At the DFT (r2SCAN) level, GeSi₂N₄ (space group No. 9) shows a ΔEf of -0.89 eV/atom.
According to r²SCAN+rVV10, a (10-11)-oriented nitrogen trifluoride surface (space group No. 186) has a surface energy γ of 0.08 J m⁻².
At the DFT (r2SCAN) level, gallium tantalate (space group No. 30) shows a ΔEf of -2.66 eV/atom.
At the DFT (r2SCAN) level, MnNi₄Al₃ (space group No. 229) shows a bulk modulus of 170 GPa.
At the DFT (r2SCAN) level, CaPt₂Al₂ (space group No. 139) shows a net magnetic moment μ of 0.00 Bohr magnetons per atom.
According to r²SCAN+D4, NbW₂B₃ (space group No. 63) has a ΔEf of -0.58 eV/atom.
At the r²SCAN+D4 level, Li₂LuCu₂Te₄ (space group No. 12) shows a net magnetic moment μ of 0.00 Bohr magnetons per atom.
According to DFT (r2SCAN), Nb₂N₃ (space group No. 62) has a calculated density of 7.57 g cm⁻³, an energy relative to the most stable decomposition products of 13 meV atom⁻¹, an E_coh of 6.57 eV/atom and a density of states at the Fermi level of 0.24 per eV per atom.
At the r²SCAN+rVV10 level, Ca₂Sc₆S₉ (space group No. 162) shows a spectral width of the transparent region above the lowest plasmon frequency of 0.00 eV, a spectral bandwidth of optical hyperbolicity of 0.69 eV, a chroma of 28, a lightness L* of 43, a colour coordinate a* of 28 and a b* (yellowness/blueness) of -4.
According to r²SCAN+rVV10, LaAcO₂Te (space group No. 63) has a bulk modulus of 71 GPa.
At the hybrid DFT (HSE06) level, rhombohedral perovskite lanthanum cobaltite shows a net magnetic moment μ of 0.00 Bohr magnetons per atom. In experiments on LaCoO3 (phase not stated), the saturation moment per atom is 0.14 μB (film, 10 K, epitaxially strained on LSAT(111)).
At the hybrid DFT (HSE06) level, Dy₉H₁₁S₈ (space group No. 166) (remark: 4f levels left out) shows a computed bandgap of 2.71 eV.
At the r²SCAN+rVV10 level, molybdenum tetrasulfide (space group No. 66) shows a calculated density of 3.60 g cm⁻³, an energy relative to the most stable decomposition products of 263 meV atom⁻¹, an E_coh of 3.99 eV/atom and a density of states at the Fermi level of 0.55 per eV per atom.
At the DFT (r2SCAN) level, CaB3O5(OH) (space group Pna21) shows a calculated density of 2.74 g cm⁻³, an energy relative to the most stable decomposition products of -1 meV atom⁻¹ and an E_coh of 6.26 eV/atom. In the lab, CaB3O5(OH) (fabianite, P21/c) shows a density of 2.788 g/cm³ (calculated from lattice constants, X-ray cell).
At the HSE06 with spin-orbit coupling level, BiAl₄Sn₃P₄S₂₀Br (space group No. 1) shows a bandgap calculated using HSE06 with SOC of 1.36 eV, a HSE06 spin-splitting energy ΔE at the VBM of 0.000 meV, a HSE06 linear spin-splitting constant α_VBM of 0.08 eV Å, a Rashba contribution to the spin texture at the valence band edge (HSE06) of 95 %, a fraction of the valence-band-edge spin texture along a single axis (HSE06) of 62 % and an overall single-axis fraction of the VBM spin texture (HSE06) of 62 %.
At the DFT-PBEsol level, the (10-12) surface of Y2Tc3Rh (space group P63/mmc) shows an electron work function of 3.47 eV.